{"compound": "amorphous In-Ga-Zn-O (In:Ga:Zn = 2:1:3)", "system": "O atom (bonded to 2 In, 1 Ga and 1 Zn; 3.20 Å from the defect) at an O vacancy holding one H (charge -1; as H on metal; the missing O was bonded to 2 In and 2 Zn; nearest metals In at 1.4 Å, In at 2.3 Å, Zn at 2.4 Å, Zn at 3.1 Å and Zn at 3.1 Å)", "method": "HSE06 on r2SCAN geometries", "remark": "such values missed their lab check; a learned potential made the glass; it may ionize in a larger cell; metals trap two of the electrons, and in HSE06 such forms are almost never as stable as charge +1", "¹⁷O QCC (C_Q) [MHz]": -2.87}